Simulation summary

CsInBiH [P3m1], -2% biaxial strain in the (0001) plane by sX-LDA → median of the optical transition energies 2.660 eV
8H-carborundum, sheared by +5.4% between the [11-20] and [1-100] axes by TM → median of the optical transition energies 7.313 eV